[rev-vdW-DF2] CIF3 (space group Cmc21), (010) in-plane biaxial strain of +0.75%: volume = 20.6 Å³ per atom
[hybrid DFT (HSE06)] BaTa2S6 (space group C2/m), -1% biaxial strain in the (100) plane: volume = 26.6 Å³ per atom